Simulation summary

According to LDA, cubic Co3NiSi8 (Pm-3m) has a DOS near EF (about ±0.4 eV) of 0.249 states/eV per atom. At the rev-vdW-DF2 level, orthorhombic niobium diboride (NbB2) (Cmmm) shows a DOS near EF (about ±0.4 eV) of 0.326 states/eV per atom. At the LDA level, the (110) surface of rock-salt LaTe (Fm-3m) (9.0 Å film) shows an E_vac − EF of 3.19 eV. At the PBEsol level, Hf at the Nb position in ilmenite-type lithium niobate (R-3) (site fraction 1/8) shows a cell length a of 5.215 angstrom, a lattice parameter c of 14.15 angstrom, an average distance from the dopant site to its 6 nearest neighbors of 2.071 angstrom and a relative change in volume per atom of 0.802 %.